Q: What does r²SCAN give for the (201) face of Mg2Ag5Sn (Pbam)?
A: The specific surface energy is 0.75 J m⁻².

Q: What does r2SCAN+U give for Rb16NiFe15F48 (Fmmm)?
A: The net magnetic moment μ is 0.03 μB per atom.